{"formula": "gas-phase reaction MoH2(EtCp)2 → MoH(EtCp)2 + H", "xc": "a collision-limit estimate on ωB97M-V//PBE0-D3(BJ) with Lindemann falloff", "remark": "not checked against measurements", "log10 of an upper bound on the rate constant in s⁻¹ (300 °C, in 100 Pa of N2)": -8.3}
{"formula": "SrPb", "sg": "Cmcm", "case": "r2SCAN cell and atomic positions, with b > a > c", "xc": "LAK", "product ρλ of resistivity and mean free path (constant mean free path, along a) [×10⁻¹⁶ Ω m²]": 33.3, "product ρλ of resistivity and mean free path (constant mean free path, along b) [×10⁻¹⁶ Ω m²]": 60.0, "product ρλ of resistivity and mean free path (constant mean free path, along c) [×10⁻¹⁶ Ω m²]": 27.0, "product ρλ of resistivity and mean free path (constant mean free path, from the conductivity's mean over directions) [×10⁻¹⁶ Ω m²]": 35.8}
{"formula": "gaseous ZnCl(iPr-amd)⁻", "case": "doublet, anion of: chloro(N,N'-diisopropylacetamidinato)zinc", "xc": "ωB97X-D3(BJ)", "Zn-Cl distance [Å]": 2.332, "shortest Zn-N distance (center to ligand) [Å]": 2.149, "longest Zn-N distance (center to ligand) [Å]": 2.154, "smallest Cl-Zn-N angle [degrees]": 105, "largest Cl-Zn-N angle [degrees]": 106, "N-Zn-N angle [degrees]": 62}
{"formula": "A-type La2O3", "case": "germanium substitutional on lanthanum (Ge_La), in the q = +1 charge state", "xc": "DFT (r2SCAN)", "remark": "such values missed their lab check", "initial-state O 1s binding-energy shift from the perfect crystal (one atom 1.8 Å from the defect's centre, the lower in value of 2 sorts there) [eV]": 0.94, "initial-state O 1s binding-energy shift from the perfect crystal (mean over 3 atoms 1.8 Å from the defect's centre, the higher in value of 2 sorts there) [eV]": 1.06, "initial-state O 1s binding-energy shift from the perfect crystal (mean over 3 atoms 3.6 Å from the defect's centre) [eV]": -0.26}
{"formula": "monoclinic ZrO2, space group P21/c, doped with scandium (6.25% of cation sites) and containing 1.56% compensating oxygen vacancies", "case": "coherent with the (001) plane of the polar phase at +3% biaxial strain, in its own most stable orientation, one SQS supercell (Zr30Sc2O63)", "xc": "r²SCAN+rVV10", "volume per cation site [Å³]": 35.60, "mean in-plane stress (positive if tensile) [GPa]": 3.9}
{"formula": "CH3O on NiSi(111) with mixed Ni/Si termination", "case": "slab cell with a surface area of 1.16 nm²", "xc": "rev-vdW-DF2", "work function (5.2 per nm²) [eV]": 3.89, "mean Bader charge per adsorbate (5.2 per nm²) [e]": -0.81, "work function (7.8 per nm²) [eV]": 3.40, "mean Bader charge per adsorbate (7.8 per nm²) [e]": -0.81}
{"formula": "HF/Si(100)-(2×1) with OH and H on opposite ends of each dimer and every OH on the same side of the row", "case": "adsorbed without dissociation, 0.85/nm²", "xc": "r²SCAN+rVV10", "remark": "not checked against measurements", "adsorption energy (negative if bound) [eV]": -0.73}
{"formula": "amorphous InGaZnO_x (In/Ga/Zn molar ratio 2/2/1)", "case": "O atom (bonded to 3 Zn at 1.82 to 1.92 Å), undefected host, quenched structure no. 8", "xc": "HSE06 on r²SCAN geometries", "remark": "such values missed their lab check; a learned potential made the glass", "quadrupole coupling C_Q of ¹⁷O [MHz]": 5.29}